DFT results

| crystal | space group | system | method | remark | result | measured |
|---|---|---|---|---|---|---|
| SeO2 | Pmc21 | +3% uniaxial strain along [010] | HSE06+D3 | - | lattice parameter along the a axis 5.065 angstrom; b 4.636 angstrom; cell length c 7.675 angstrom; ρ 4.090 g/cm^3; average nearest-neighbor distance 1.675 angstrom; shortest bond length from O to its first coordination sphere 1.616 angstrom | unstrained SeO2 (selenolite, tetragonal, P42/mbc): density 4.161 g/cm³ (299 K, X-ray diffraction) |
| NiAs-type MgSe | - | (0001) in-plane biaxial strain of -0.75% | r²SCAN | - | strain component in the direction normal to (0001) 0.281 % | - |
| Ga₂Cs₂BrCl₅ | P1 | - | GGA-PBEsol | - | ρ 3.189 g/cm^3; average nearest-neighbor distance 2.515 angstrom; lattice parameter along the a axis 6.190 angstrom; b 7.222 angstrom; cell length c 8.358 angstrom; mean Cl NN distance 2.243 angstrom | - |
| Mg3BN3 | P4/mmm | started as Pmmm | r²SCAN | without LO-TO splitting | highest-frequency Γ mode without LO–TO splitting 1778 cm-1 | - |
| AuAg₅Ti₂ | Cmmm | - | HSE | - | near-Fermi-level density of states (DOS, window half-width ≈ 0.4 eV) 0.308 states/eV per atom; spin polarization P close to the Fermi level -9.68 %; highest spin magnetic moment among all atomic sites 1.409 μB | - |
| GaCoPdSc | F-43m | - | r²SCAN | not the ground state | E_form -0.64 eV atom⁻¹ | - |
| Ruddlesden-Popper Ba2ZrO4 | I4/mmm | at 9 GPa | r²SCAN | - | theoretical band gap Eg 3.65 eV | - |
| AgAuCl₆ | R-3 | (0001) in-plane biaxial strain of -1% | DD-PBE0 | doubtful: the step to a band edge, which was taken from another method's bands, may not hold here | theoretical band gap Eg 1.33 eV | - |
| AlCaF₆ | Fm-3m | - | vdW-DF-cx | - | cell volume per atom 16.9 Å³ per atom | - |
| AgNiIrBa | R3m | - | MACE-MPA-0 (machine-learned potential) | - | E_form 0.03 eV atom⁻¹ | - |
| NiAs-type NbS | P6₃/mmc | [1-100] axis strained by +2%, remaining dimensions unchanged | r2SCAN+SOC | - | near-Fermi-level density of states (DOS, window half-width ≈ 0.2 eV) 0.655 states/eV per atom; average vF 5.299 10⁵ m/s; energy relative to the unstrained structure 4.728 meV per atom; uniaxial normal stress (compression negative) 4.971 GPa | - |
| Ba3Lu2O6 | I4/mmm | - | r²SCAN | - | lattice parameter along the a axis 4.296 angstrom; cell length c 21.44 angstrom; ρ 7.201 g/cm^3; average nearest-neighbor distance 2.264 angstrom | - |
| KAsF₆ | R-3 | - | HSE | doubtful: the cell may not be fully relaxed | theoretical band gap Eg 8.13 eV | - |
| Na₂Rb₂SeTe | P4mm | same cell size and shape as K₂Na₂SeTe | r²SCAN | without LO-TO splitting | highest-frequency Γ mode without LO–TO splitting 203 cm-1 | - |
| Ba2LaFeO6 | Fm-3m | on the lattice of Ba2ScFeO6 | LC-ωPBE | - | magnetic moment per atom 0.30 Bohr magnetons per atom | - |
| TiHfSi | Ima2 | - | PBEsol+DMFT | - | theoretical band gap Eg 0.00 eV | - |